Calculated properties

Within r2SCAN+rVV10, the H2 + clean bixbyite In2O3(111) system (coverage 0.56 per nm², intact) is found to have a shortest non-bonded adsorbate H to surface In distance of 2.85 Å and a largest change in H-H bond length on adsorption of 0.009 Å.